Si₂Ti [No. 63], freestanding nanowire (growth direction [001], diameter 0.78 nm), 12 atoms/cell, cell formula Ti₄Si₈; RPBE on rescaled r2SCAN geometries (remark: this method missed its lab check on elements' work functions); work function Φ: 3.93 eV
O₃ on the Ir(111) surface at a hexafluoroacetylacetonate precoverage of 1.9 nm⁻², 1.61 nm² cell, hfac: hexafluoroacetylacetonate; optB88-vdW//rev-vdW-DF2 (remark: the same calculation in rev-vdW-DF2 missed its lab check on clean surfaces; the layer rearranges into a higher form than its reference, and a lower one may exist; an adsorbed state may be short-lived; it may split as it lands; the clean surface was searched harder than the layer; the clean surface's cell may differ in width); change in adsorption energy relative to the clean surface (positive = weaker binding): 0.13 eV
amorphous indium gallium zinc oxide with an atomic ratio of In:Ga:Zn = 1:4:1, O atom (neighbours Ga at 1.81 Å (which has 4 O), Zn at 1.98 Å (4 O), In at 2.08 Å (5 O)), undefected host, quenched structure no. 4, broadening width 1 eV, energies corrected to reproduce the experimental peak in ZnO; LAK with a full core hole on r2SCAN geometries (remark: not checked against measurements; a learned potential made the glass); X-ray absorption cross-section σ at O K-edge peak 1 of 3: 0.89 Mb; O K-edge XANES peak height (absolute cross section, 2nd of 3 peaks): 0.81 Mb; O K-edge NEXAFS cross section at the 3rd of 3 maxima: 0.42 Mb
hydroxylated monoclinic HfO2(-111), with 2.3 terminal OH, 2.3 bridging OH and 2.3 H2O per nm², O atom (bonded to H and C, and to Hf of the surface) of intact adsorbed EtOH, coverage 0.76 per nm²; r2SCAN ΔSCF on r2SCAN+rVV10 geometries (remark: its lab check passed, but had no case like this); O 1s binding energy (referenced to the vacuum level of the adsorbate-free surface, calibrated to one measured line): 538.39 eV; O 1s binding energy shift relative to the substrate peak: 3.65 eV; initial-state O 1s chemical shift referenced to the substrate signal: 2.25 eV; final-state (screening) contribution to the O 1s binding energy shift from the substrate line: 1.40 eV
AgCl(100), reaction Ag(Me2amd)* → Ag vacancy + Ag(Me2amd)(g) (Me2amd = N,N'-dimethylacetamidinate) at a top Ag atom (originally bonded to 4 Cl), 1.81 nm² cell; rev-vdW-DF2//r2SCAN+rVV10 (remark: not checked against measurements; the whole slab distorted, so it may not be the real surface); etch product desorption energy: 3.06 eV
Fe_6 on clean MgO(100), most stable cluster geometry obtained, surface reaction not included; DFT (PBEsol) (remark: the same calculation in r2SCAN+rVV10 missed its lab check; a larger cell may hold a lower, longer shape); reaction energy for dissociation into adsorbed fragments of 4 and 2 atoms: 3.37 eV
excess oxygen atom in a-W₆₄B₂₀N₁₆, in one cell, at the most stable site, with nearby atoms W 2.17, W 2.19, W 2.19, W 2.21, N 2.46 Å away; r2SCAN meta-GGA (remark: a learned potential made the glass); ω_min of the three O vibrational modes in the frozen-host approximation: 372 cm⁻¹; O local vibrational mode (LVM) frequency (middle of three, fixed host): 444 cm⁻¹; highest of the three normal-mode frequencies of oxygen in a rigid host: 484 cm⁻¹
La on Si's site near the interface of Si4O5N2 on Si(001), 1.5 Å into the amorphous Si4O5N2 from interface 2, at a site bonded to 1 N + 3 O; r2SCAN meta-GGA (remark: one site in one model; shallow levels aren't counted); thermodynamically stable charge state with the Fermi level at the Si valence band maximum: 0.00 e; q(E_F = E_C), Si: -1 e
α-AlF3(01-12) at its sixfold site, ligand transfer F* + HI → I* + HF, which hands I to a top Al atom (originally bonded to 6 F), 1.92 nm² cell; transition-state theory on r2SCAN+rVV10 (remark: this method missed its lab check on barriers; a higher saddle may lie on the way; the barrier may be largely the molecule's release from another site; the products lie above the transition state); log10 of the gas-surface reaction rate per open site in s⁻¹ at 1 Torr and 150 °C, gas phase as the initial state: -0.9; log10 of the gas-surface reaction rate per open site in s⁻¹ at 1 Torr and 250 °C, gas phase as the initial state: -0.1; log10 of the gas-surface reaction rate per open site in s⁻¹ at 1 Torr and 350 °C, gas phase as the initial state: 0.4; base-10 logarithm of the forward rate constant in s⁻¹ at 150 °C, with the adsorbed state as the initial state: 0.2; base-10 logarithm of the forward rate constant in s⁻¹ at 250 °C, with the adsorbed state as the initial state: 2.7; base-10 logarithm of the forward rate constant in s⁻¹ at 350 °C, with the adsorbed state as the initial state: 4.4
the gas-phase reaction CH3C(CH3)NCHCH2 → CH3C(CH2)NCHCH2 + H; r2SCAN-D4//PBE0-D3(BJ) (remark: not checked against measurements); reaction enthalpy at 298 K: 330.8 kJ/mol
MnCl2(10-14), top Mn atom (originally bonded to 5 Cl) carrying 2 OiPr (the surface has 2 Cl fewer), 1.58 nm² cell; r2SCAN+rVV10; Bader charge of the Mn atom: 1.46 e; summed ligand Bader charge: -1.40 e; outward displacement Δz of the manganese atom: 0.01 Å; shortest bond length between the Mn atom and the surface: 2.42 Å; number of remaining Mn–surface bonds: 2
alpha-Al2O3 [R-3c], Cd on Al's site, charge 0, spin 1/2, about C1 symmetry, nucleus: Cd with 6 O at 2.03 to 2.23 Å, part of the defect, 2.18 Å from the atom with the most spin; DD-PBE0 on HSE06 geometries (remark: the isotropic part lacks core polarization); ¹¹¹Cd isotropic hyperfine coupling constant: 480 MHz; axial part (A∥ − a_iso)/2 of the cadmium-111 hyperfine interaction: -67.6 MHz
dissociation of adsorbed CH₃OH into adsorbed CH₃ and OH on Ru(10-15) with 1.8 cyclopentadienyl (Cp) per nm² already adsorbed, lateral cell area: 1.69 nm²; harmonic transition-state theory on optB88-vdW//rev-vdW-DF2 (remark: the same calculation in rev-vdW-DF2 missed its lab check on clean surfaces' barriers); log10 of the forward rate constant in s⁻¹ at 200 °C: -1.8; log10 of the forward rate constant in s⁻¹ at 300 °C: 0.6; log10 of the forward rate constant in s⁻¹ at 400 °C: 2.4; log10(k_rev/s⁻¹) at 300 °C, per site at unit coverages: -13.7; log10 of the probability of reaction per impinging gas molecule at 300 °C, provided the layer does not block it: -8.2
vacuum-separated ZrO₂ (111) slab containing 6 cation planes and constructed from the non-centrosymmetric orthorhombic structure (space group Pca2_1), c-polarized, +P face with 1 extra OH⁻ and −P face with 1 extra H⁺, doped 2 Gd for Zr with 1 O vacancy per 46 Å² cell, dopants at the +P surface; r2SCAN+rVV10 (remark: not checked against measurements; includes a lasting rearrangement of the host); mean Δ bond vector, doped vs undoped, cation layer 1 from the positive end of the polarization: 0.53 Å; mean Δ bond vector, doped vs undoped, cation layer 2 from the positive end of the polarization: 0.12 Å; mean Δ bond vector, doped vs undoped, cation layer 3 from the positive end of the polarization: 0.03 Å; mean Δ bond vector, doped vs undoped, cation layer 4 from the positive end of the polarization: 0.01 Å; mean Δ bond vector, doped vs undoped, cation layer 5 from the positive end of the polarization: 0.00 Å; mean Δ bond vector, doped vs undoped, cation layer 6 from the positive end of the polarization: 0.00 Å
non-crystalline In-Ga oxide of metal composition In:Ga = 1:5, O atom (bonded to 1 In and 2 Ga; 3.69 Å from the defect) at interstitial H (charge -1; as a hydroxyl; nearest metals Ga at 2.6 Å, In at 2.7 Å, Ga at 2.8 Å, Ga at 2.9 Å and Ga at 3.2 Å); LAK on r2SCAN geometries (remark: such values missed their lab check; a learned potential made the glass; metals trap two of the electrons, and in HSE06 such forms are almost never as stable as charge +1; includes a lasting rearrangement of the glass); ¹⁷O C_Q: 5.40 MHz
amorphous indium gallium zinc oxide with an atomic ratio of In:Ga:Zn = 3:2:1, O atom (bonded to 2 In, 1 Ga and 1 Zn; 3.15 Å from the defect) at an O vacancy holding one H (charge +1; as H on metal; the missing O was bonded to 2 In and 1 Ga; nearest metals Ga at 1.8 Å, In at 2.2 Å, In at 2.3 Å, In at 3.6 Å and Ga at 3.7 Å); r2SCAN meta-GGA (remark: such values missed their lab check; a learned potential made the glass); ¹⁷O C_Q: 3.19 MHz; quadrupole asymmetry parameter η: 0.73